Computed values

Crystal & Space group & Theory & Bulk modulus [GPa] \\
\hline
Ag7F12Sc & #148 & r²SCAN & 58 \\
As4La2Rh3V & #115 & r²SCAN & 128 \\
Si6TaV2 & #21 & r²SCAN & 189 \\
Zr2Ir & I4/mcm & r²SCAN & 140 \\
NdO4Ta & #13 & r²SCAN & 159 \\
Y2RhIrZn & Imm2 & r²SCAN & 122 \\
CInLa2Ru & #123 & r²SCAN & 92 \\
CrMnFeGe & F-43m & r²SCAN & 136 \\